Calculated properties

We ran r²SCAN+rVV10 on NO adsorbed on bare Mo(110) (coverage 0.89 per nm², intact) and found that its shortest interfacial O-Mo bond, adsorbate O to substrate Mo is 2.05 Å, its shortest interfacial N-Mo bond, adsorbate N to substrate Mo is 1.98 Å and its maximum change in N–O bond length upon adsorption is 0.308 Å.

We ran rev-vdW-DF2 on dissociation of adsorbed CO into C and O adatoms on the Si-terminated TaSi2(10-12) surface and found that its stretched C-O bond length in the TS geometry (bond breaking) is 1.74 Å, its imaginary frequency of the transition state (magnitude, rigid slab) is 444 cm^-1, its transition-state net Bader charge of the adsorbate is -2.40 e and its E_ZPE(TS) − E_ZPE(IS) is -0.06 eV.

When the reaction [C4H9S]* + MoO2Cl2 → Cl* + [C4H9S]MoO2Cl at a full inhibitor layer of butanethiol (bound by BuSH → C4H9S* + H*; 5.1 per nm²) on bare (001) face of TiSi2 in the C54 structure (Strukturbericht notation) (1.57 nm² cell, gas at 10 Pa) is calculated with transition-state theory on r²SCAN+rVV10 (remark: not checked against measurements; from a constrained structure, not a true saddle; the slab has a lower form; the true top may be higher; with estimated vibrations), the log10 of the net rate per site in s⁻¹ at 250 °C, ignoring competing reactions is -5.8, the log10 of the net rate per site in s⁻¹ at 400 °C, ignoring competing reactions is -5.0 and the log10 of the net rate per site in s⁻¹ at 550 °C, ignoring competing reactions is -4.5.

We ran LDA on r²SCAN+rVV10 geometries on a shorted capacitor of wurtzite Al0.67Sc0.33N (0001) between Ti-ended TiN(111) electrodes (12 cation planes thick, ordered alloy with zigzag chains of the rarer cation, rock-salt TiN strained to fit the film, abrupt single-domain model) (remark: the same calculation in r2SCAN+rVV10 missed its lab check; the electrode is strained by up to 5.6%; includes any change in the interface's bonding) and found that its n-type SBH difference between polarization states (away from minus toward the electrode) is -0.93 eV.

When the reaction WCl2* → WCl* + Cl* on Si-terminated tetragonal WSi2(112) is calculated with r²SCAN+rVV10//rev-vdW-DF2 (remark: the same calculation in rev-vdW-DF2 missed its lab check), the Ea from the adsorbed reactant is 0.02 eV.

We ran ωB97X-D3(BJ) on gaseous Si(GeH3)(OMe)3⁺ (doublet, cation of: (germyl)trimethoxysilane) and found that its zero-point vibrational energy (ZPVE) is 4.154 eV.

We ran HSE06 (partly with r²SCAN force constants) + T-matrix and Boltzmann transport on the point defect As_Zn in ZnInGaO4 in R3m (ordered model, charge +3, no free-carrier scattering, 1e20 defects/cm³, averaged over directions) (remark: the same calculation in r2SCAN missed its lab check on dopants that give free carriers; the real, disordered material conducts heat much less well) and found that its κL (300 K, defect mass perturbation only) is 25.3 W m-1 K-1.

When an O atom (neighbours Ga at 1.88 Å (which has 4 O), Ga at 1.90 Å (4 O), Zn at 1.96 Å (4 O); 3.41 Å from the defect) at an O vacancy holding one H (charge +1; as H on metal; the missing O was bonded to 1 In, 1 Ga and 2 Zn; nearest metals Ga at 1.8 Å, Zn at 1.9 Å, In at 2.4 Å, Zn at 2.6 Å and Ga at 3.6 Å) in amorphous indium gallium zinc oxide with an atomic ratio of In:Ga:Zn = 1:3:2 is calculated with HSE06 ΔSCF on r²SCAN geometries (remark: not checked against measurements; a learned potential made the glass; without the cell's charged background, about 0.2 eV higher per unit of positive charge), the O 1s core-level binding energy shift relative to the O average in the defect-free film is -0.58 eV.

When the removal of one iodine atom from an isolated InH2I molecule to leave InH2 is calculated with B2GP-PLYP-D3(BJ)//ωB97X-D3(BJ) (remark: not checked against measurements), the dissociation energy at 0 K is 3.11 eV.

When pyridine adsorbed on 4H-SiC(0001), with one H on each top Si atom (coverage 1.02 per nm², intact) is calculated with r²SCAN+rVV10, the shortest nonbonded distance from C of the adsorbed species to H of the substrate surface is 2.85 Å.

When an asymmetric Σ3 (77-5)/(-1 -1 11) [1-10] tilt boundary in diamond-cubic silicon is calculated with HSE06 (remark: not checked against measurements; a lower structure may exist; may not be converged; may depend on the cell's size), the work of separation is 2.46 J/m2.

We ran r²SCAN-D4//ωB97X-D3(BJ) on the gas-phase dissociative electron attachment e⁻ + Ge(OH)(OtBu) → Ge(OtBu) + OH⁻ (remark: not checked against measurements) and found that its thermochemical threshold at 0 K is 2.81 eV.

When AlCl3 adsorbed on AlN(10-10) whose surface Al and N atoms each bind a single F and a single H, respectively (coverage 1.08 per nm², intact) is calculated with r²SCAN+rVV10 (remark: not checked against measurements), the E_ads (vs. ½ Al2Cl6) is -0.68 eV.

When N2H4/Rh(111) is calculated with detailed balance with unit sticking on r²SCAN+rVV10//rev-vdW-DF2 (remark: the same calculation in rev-vdW-DF2 missed its lab check on binding energies; the slab's lower magnetic state isn't used), the log10 k_des (s⁻¹) at 200 °C is -1.0, the log10 k_des (s⁻¹) at 300 °C is 2.1 and the log10 k_des (s⁻¹) at 400 °C is 4.2.

We ran HSE06 ΔSCF on r²SCAN geometries on the point defect Ag_Al in α-Al2O3 (charge -2, atom: Al with 6 O at 1.87 to 1.95 Å, 3.0 Å from the defect) (remark: such values missed their lab check, which had only other elements) and found that its Al 2p BE shift vs. pristine crystal is -1.20 eV.

We ran optB88-vdW on rev-vdW-DF2 geometries on an ordered monolayer of the phosphonic acid C12H27O3P (R-PO(OH)2 → RPO3H* + ½ H2, R = dodecyl) on pristine (100) facet of Cu (3.94 molecules per nm², 1 per cell) (remark: this kind of calculation missed its lab check; such changes were mostly too negative; noisy by about 0.05 eV) and found that its work function shift ΔΦ on coating is -1.31 eV.